When an O atom (bonded to 1 In and 3 Zn; 2.95 Å from the defect) at an O vacancy holding two H (charge +2; as one H on metal and a hydroxyl; the missing O was bonded to 1 In, 1 Ga and 1 Zn; nearest metals In at 2.0 Å, Ga at 2.0 Å, Zn at 2.5 Å, Zn at 2.9 Å and Ga at 2.9 Å) in amorphous InGaZnO4 generated with a cooling rate of 3 K/ps is calculated with r2SCAN (remark: not checked against measurements; a learned potential made the glass; without the cell's charged background, about 0.2 eV higher per unit of positive charge; with the core hole its sign may differ), the initial-state O 1s core-level binding energy shift relative to the O average in the defect-free film is 0.62 eV and the initial-state O 1s core-level binding energy shift relative to the same atom in the defect-free structure is 0.39 eV.